Computed values

Task: estimate the DFT-r2SCAN result for trigonal SrMg2Cl6 (P-31m).
Answer: ρ 2.54 g/cm³, energy relative to competing phases 12 meV/atom and E_coh 3.83 eV atom⁻¹

Q: What does DFT-r2SCAN give for cubic Y3Ni2ZnN (Fd-3m)?
A: The ρ is 6.43 g/cm³, the energy relative to competing phases is 108 meV/atom, the E_coh is 4.75 eV atom⁻¹ and the N(EF) is 0.61 per eV per atom.

Task: estimate the r2SCAN+rVV10 result for orthorhombic Al2SnS4 (Pccn).
Answer: ρ 3.08 g/cm³, energy relative to competing phases 28 meV/atom and E_coh 4.35 eV atom⁻¹

Task: estimate the r2SCAN+rVV10 result for Ba3LaSb2 (Immm).
Answer: ρ 5.44 g/cm³, energy relative to competing phases 67 meV/atom, E_coh 3.79 eV atom⁻¹ and N(EF) 0.30 per eV per atom

Q: What does DFT-r2SCAN give for monoclinic SrTi3O7 (Cm)?
A: The ρ is 4.26 g/cm³, the energy relative to competing phases is 36 meV/atom and the E_coh is 6.60 eV atom⁻¹.

Task: estimate the r2SCAN+rVV10 result for Ta3Ir4Al2Sb3 (P-43m).
Answer: ρ 12.57 g/cm³, energy relative to competing phases 5 meV/atom and E_coh 6.59 eV atom⁻¹

Task: estimate the DFT-r2SCAN result for trigonal RhCu9Al8 (P-3m1).
Answer: ρ 6.44 g/cm³, E_coh 4.17 eV atom⁻¹ and N(EF) 0.206 per eV per atom

Task: estimate the DFT-r2SCAN result for monoclinic Zn24Se6S17 (Pm).
Answer: ρ 4.51 g/cm³, energy relative to competing phases 35 meV/atom and E_coh 3.04 eV atom⁻¹

Q: What does DFT-r2SCAN give for Tc3C2 (Cmcm)?
A: The ρ is 9.74 g/cm³, the energy relative to competing phases is 270 meV/atom, the E_coh is 6.61 eV atom⁻¹ and the N(EF) is 0.45 per eV per atom.

Q: What does DFT-r2SCAN give for orthorhombic Mn2GaB2 (Cmmm)?
A: The ρ is 6.72 g/cm³, the energy relative to competing phases is 89 meV/atom, the E_coh is 4.62 eV atom⁻¹ and the N(EF) is 0.29 per eV per atom.

Task: estimate the DFT-r2SCAN result for cubic Ba2ScWO6 (Fm-3m).
Answer: ρ 7.27 g/cm³, energy relative to competing phases 28 meV/atom, E_coh 6.47 eV atom⁻¹ and N(EF) 0.27 per eV per atom

Task: estimate the r2SCAN+rVV10 result for Na3ScCl6 (C2/m) (no spin).
Answer: ρ 2.27 g/cm³ and E_coh 3.82 eV atom⁻¹

Task: estimate the DFT-r2SCAN result for monoclinic LiCuZnTe2 (Cm).
Answer: ρ 5.66 g/cm³, energy relative to competing phases 89 meV/atom and E_coh 2.82 eV atom⁻¹

Q: What does r2SCAN+D4 give for trigonal LiB26N26 (P-3)?
A: The ρ is 2.34 g/cm³ and the energy relative to competing phases is 28 meV/atom.

Q: What does r2SCAN+rVV10 give for hexagonal NbSbS2 (P-6m2)?
A: The ρ is 5.56 g/cm³, the energy relative to competing phases is 26 meV/atom, the E_coh is 4.82 eV atom⁻¹ and the N(EF) is 0.17 per eV per atom.

Task: estimate the DFT-r2SCAN result for hexagonal ScZr2TaSnC3 (P63mc).
Answer: ρ 7.87 g/cm³, energy relative to competing phases -10 meV/atom, E_coh 7.08 eV atom⁻¹ and N(EF) 0.29 per eV per atom

Task: estimate the DFT-r2SCAN result for orthorhombic Ti32Ga4Ge8As4O (Amm2) (spin-restricted).
Answer: ρ 5.92 g/cm³, E_coh 4.87 eV atom⁻¹ and N(EF) 0.523 per eV per atom

Q: What does DFT-r2SCAN give for rhombohedral MgSi2C2 (R-3m)?
A: The ρ is 3.08 g/cm³, the energy relative to competing phases is 91 meV/atom and the E_coh is 5.40 eV atom⁻¹.

Task: estimate the DFT-r2SCAN result for rhombohedral Zr2Au2N (R-3m).
Answer: ρ 11.50 g/cm³, energy relative to competing phases 155 meV/atom, E_coh 5.61 eV atom⁻¹ and N(EF) 0.58 per eV per atom

Task: estimate the r2SCAN+D4 result for triclinic TeSO6 (P-1).
Answer: ρ 4.14 g/cm³

Q: What does DFT-r2SCAN give for RbScF4 (Cmcm)?
A: The ρ is 3.23 g/cm³ and the E_coh is 5.26 eV atom⁻¹.

Task: estimate the r2SCAN+rVV10 result for NaOH·H2O (P21/c).
Answer: ρ 1.79 g/cm³, energy relative to competing phases 8 meV/atom and E_coh 3.60 eV atom⁻¹
In the lab, NaOH(H2O)1 (orthorhombic, Pbca) shows a density of 1.72 g/cm³.

Q: What does r2SCAN+rVV10 give for triclinic Rb2MgS3 (P-1)?
A: The ρ is 2.74 g/cm³, the energy relative to competing phases is 46 meV/atom and the E_coh is 3.39 eV atom⁻¹.

Q: What does r2SCAN+rVV10 give for Ba2PtH4 (Pnma)?
A: The ρ is 6.32 g/cm³ and the E_coh is 3.49 eV atom⁻¹.